Si(111) covered with hydrogen except at the reacting site, band of the Si-P stretch of PH2 bonded to Si (mixed with the motion of the slab's own bonds; one mode per cell) at the reacting site after the step PH3(g) → PH2* + H* (at two neighbouring top atoms (bare Si and bare Si)), 1.2 nm² cell | DFT-PBEsol (remark: not checked against measurements; the product may have lower forms; rough, from few k-points) | infrared intensity (per cell, summed over both in-plane directions): 0.0 km/mol
amorphous SiO2 with 4.1 OH per nm², band of the antisymmetric Si-H stretch of SiH3 bonded to O (one mode per cell) at the reacting site before the step O-H* + O-SiH3* → (O)2SiH2* + H2 (earlier: SiH3(NiPr2) binds at O-H and loses NiPr2 as HNiPr2), 1.5 nm² cell | DFT-PBEsol (remark: not checked against measurements; one small patch, and a learned potential made the glass; rough, from few k-points) | infrared intensity (per cell, summed over both in-plane directions): 16 km/mol